We ran rev-vdW-DF2 on the band of the Hf-O stretch of OH bonded to Hf (the highest in wavenumber of 3 such; one mode per cell) at the reacting site before the step Hf-O-H* + AlMe3 → Hf-O-AlMe2* + CH4 (earlier: HfCl4 binds at O-H and loses Cl as HCl, then H2O replaces the grafted group's Cl with OH, releasing HCl (three times)) on hydroxylated (101) face of α-cristobalite SiO2 with 4.9 OH nm⁻² present as single silanols (1.6 nm² supercell) (remark: not checked against measurements; less sure, as it couples to atoms that were held) and found that its IR intensity per cell with the field normal to the surface is 37 km/mol.